orthorhombic La$_3$Ru$_2$Sn$_7$ (Cmmm, no. 65)
functional: r2SCAN
states at Fermi level with spin-orbit coupling: 0.55 per eV per atom